First-principles data

According to rev-vdW-DF2//r²SCAN+rVV10, the reaction SiMe3(NMe2) → C5H14NSi* + H* (by C-H scission; SiMe3(NMe2) = (dimethylamino)trimethylsilane) on bare C54 TiSi2(001) surface (1.57 nm² cell) (remark: r2SCAN+rVV10 missed its lab check on barriers; the slab has a lower form) has a transition-state energy relative to the separated reactants of -0.24 eV.

According to HSE06-D3(BJ)//r²SCAN+rVV10, the reaction O-H* + Hf(NMe2)4 → O-Hf(NMe2)3* + HNMe2 (Hf(NMe2)4 = tetrakis(dimethylamido)hafnium) at a full inhibitor layer of acetylacetone (enol) (bound by Hacac + OH* → C5H7O2* + H2O; 2.8 per nm²) on Cu2O(100) with 5.6 bridging OH/nm² (model of native copper oxide) (1.43 nm² cell) (remark: not checked against measurements) has a transition-state energy relative to the separated reactants of 1.86 eV, a transition-state energy relative to the adsorbed state of 2.51 eV, a reaction energy to the adsorbed products, relative to the separated reactants of 1.14 eV and a ΔE, separated reactants → separated products of 0.91 eV.